Within vdW-DF2, the intermetallic Nb2Pd(100) surface in Fmmm (3.6 Å thick) (remark: doubtful: it includes the strain energy of another functional's geometry) is found to have a surface energy γ of 1.83 J m-2. the intermetallic MgPt2Ni(100) surface in I4/mmm (5.9 Å thick) was studied in HSE, where its average DOS within approximately ±0.2 eV of the Fermi level equals 0.283 states/eV per atom, its spin polarization P close to the Fermi level equals -21.94 % and its largest atomic spin magnetic moment equals 1.463 Bohr magnetons. Within BEEF-vdW, a neutral Al antisite on the Ga site in intermetallic Sr2GaAl7 in P-4m2 (calculated in a cell of 40 atoms) is found to have an average DOS within approximately ±0.4 eV of the Fermi level of 0.268 states/eV per atom. the BeS3Te2Zn4(11-20) surface in R3m (3.9 Å thick) was studied in HSE, where its surface energy γ equals 0.11 J m-2. Within HSE, the (10-10) surface plane of hafnium palladium arsenide (HfPdAs) in P-62m (5.7 Å thick) (remark: doubtful: it includes the strain energy of another functional's geometry) is found to have a surface energy γ of 1.67 J m-2. Within SCAN+rVV10, Cd5SSe4 in I-4m2 is found to have a directional harmonic mean hole mass ⟨1/mh*⟩⁻¹ of 0.239 mₑ. the intermetallic Zr5RuCo4(101) surface in P4/mmm (9.3 Å thick) was studied in GGA-PBEsol, where its WF equals 3.84 eV. The (100) surface plane of magnesium cadmium zinc oxide (Mg2CdZnO4) in I-42m (11.8 Å thick) was studied in r²SCAN+D3(BJ)-ATM, where its conduction band minimum below the vacuum level equals 5.95 eV.